| Formula | System | Functional | Remark | Result |
|---|---|---|---|---|
| TiCp(OMe)3 adsorbed on α-cristobalite SiO2(101) with 4.9 single silanols per nm² | coverage 0.61 per nm², intact | r²SCAN+rVV10 | - | net atoms-in-molecules (Bader) charge on the adsorbate 0.08 e; ΔE_vac on adsorption -0.98 eV |
| amorphous WC | melt-quenched, atoms at rest | PBEsol + Kubo-Greenwood | the same calculation in r2SCAN missed its lab check on glasses; some light atoms bonded to each other; a learned potential made the glass | ρ0 188 μΩ cm |